DFT results

tetragonal Ba$_{2}$S$_{3}$ (barium sulfide) in I4$_{1}$md | r2SCAN | ρ 4.22 g/cm3 | energy above the lowest-energy combination of other phases 49 meV per atom | cohesion energy 4.51 eV per atom [experimental value: density = 4.13 g/cm³ (single crystal, X-ray density, X-ray diffraction)]